Computed values

[r²SCAN with HSE06 band edges] TiGeO4 (P2_1/c), point defect Cl_O, Wyckoff site 4e at 0.35, 0.7, 0.66, growth conditions giving the lowest defect formation energy (remark: further charges may be stable): E_form at the VBM (q = +1) = -0.15 eV
[DFT-HSE06] Rb2AmO3 (C2/m): calculated direct band gap = 2.23 eV
[r²SCAN + SOC] zinc sulfide ZnS (P3m1), n-type conduction: peak thermoelectric power factor per relaxation time at 300 K = 1.5 ×10¹⁰ W/(m K² s), peak thermoelectric power factor per relaxation time at 600 K = 4.4 ×10¹⁰ W/(m K² s), peak thermoelectric power factor per relaxation time at 900 K = 7.8 ×10¹⁰ W/(m K² s)
[DFT-HSE06] cesium silver actinium fluoride Cs3Ag2AcF9 (P-3m1): max abs(m) in Ag atomic spheres = 0.34 μB, max abs(m) in F atomic spheres = 0.18 μB
[r²SCAN with HSE06 band edges] Ca3WO6 (P21/c), Nb on W's site, in the growth that favours it most (remark: further charges may be stable): formation energy with the Fermi level at midgap = 0.24 eV
[DFT-r2SCAN] Mg6PtZn5 (P2/m): platinum electric field gradient (Vzz) = -4.79 ×10²¹ V/m², EFG asymmetry parameter η at the Pt site = 0.02
[r²SCAN + SOC] calcium iron nickel germanide CaFeNiGe2 (I-4m2): orbital magnetic moment of iron with spins along c = 0.045 μB, orbital magnetic moment of germanium with spins along c = -0.003 μB, orbital moment of Fe for a-axis magnetisation = 0.067 μB, orbital moment of Ge for a-axis magnetisation = 0.001 μB
[DFT-r2SCAN] silver bismuth vanadium sulfide Ag2BiV3S6 (P-62m): Curie–Weiss temperature = -78 K
[G₀W₀@r²SCAN] tetragonal AgInS2, r²SCAN-relaxed geometry: calculated direct band gap = 1.71 eV [experiment: band gap 1.9 eV (chalcopyrite, direct, at unspecified low temperature, electroreflectance)]
[r²SCAN + SOC] titanium cobalt phosphide Ti2Co12P7 (P-6): MAE density = 0.50 MJ/m³, E_MCA = 0.24 meV per magnetic atom, anisotropy field = 3.4 T, magnetic hardness parameter κ = 2.13, BH_max limit = 28 kJ/m³
[r²SCAN + SOC] Hf-Co-Cu-Ga compound HfCoCuGa (F-43m): orbital moment μL of Hf with magnetisation parallel to [1 −1 1] = 0.003 μB, orbital moment μL of Hf with magnetisation parallel to [110] = 0.003 μB
[DFT-r2SCAN] Lu-Pt-In compound LuPtIn (P-62m): position of the lowest plasmon resonance = 12.08 eV, width of the hyperbolic frequency range = 0.00 eV